Simulation summary

[rev-vdW-DF2] CH2N* on Mo(321): shortest bond from adsorbate C to surface Mo = 2.32 Å, shortest bond from adsorbate N to surface Mo = 2.08 Å, longest C-H bond length within the adsorbate = 1.13 Å, C-N bond length within the adsorbate = 1.43 Å
[vdW-DF2] acetic acid adsorbed on bare β-Mo2N(001), molecularly adsorbed at 0.69 per nm² (remark: the surface is metastable, as it has a lower form): shortest bond from adsorbate C to surface Mo = 2.33 Å